Simulation summary

formula & space group & functional & enthalpy of formation [eV per atom] & observed \\
\hline
Nb3Na2B10 & R-3m, #166 & DFT-PBE & -0.36 & - \\
thallium(I) orthoborate (Tl3BO3) & P-62m, #189 & rev-vdW-DF2 & -1.19 & - \\
EuPdCd & Pnma & DFT-PBE & -0.64 & - \\
MgTaO3F & Amm2 & DFT-r2SCAN & -3.27 & - \\
VNa6Br8 & Fm-3m, #225 & r2SCAN+U+rVV10 & -1.67 & - \\
NiTmSi2 & Cmcm, #63 & DFT-PBE & -0.82 & - \\
EuLi2KTe4 & I4mm, #107 & r2SCAN+rVV10 & -1.21 & - \\
TiRbF4 & P4/mmm, #123 & r2SCAN+U & -3.51 & - \\
MgLi2Cl4 & I-42m, #121 & r2SCAN+rVV10 & -2.10 & - \\
TlPt5As & P4/mmm, #123 & DFT-r2SCAN & -0.18 & - \\
Os2PbO6 & R-3m, #166 & DFT-r2SCAN & -1.21 & - \\
ReMn2CoO6 & P2_1/c, #14 & r2SCAN+U & -1.77 & - \\
Na4AsI & I4_1/amd, #141 & DFT-r2SCAN & -0.83 & - \\
URb2PoO6 & Fm-3m, #225 & DFT-r2SCAN & -2.31 & - \\
glaserite-type V2ScK3O8 & - & DFT-PBEsol & -2.61 & - \\
NaMnCl3 & Pnma & r2SCAN+U & -1.81 & NaMnCl3 (R-3): formation enthalpy -214.5 kcal/mol (298 K, solution calorimetry) \\